formula & symmetry & theory & result \\
\hline
PbHfGe2O8 & C2/m & r²SCAN & mh* (harmonic average over directions) 1.675 m_e \\
ordered Ga0.25Al0.75As0.75Sb0.25 & R3m & r2SCAN-L & formation enthalpy -0.45 eV/atom \\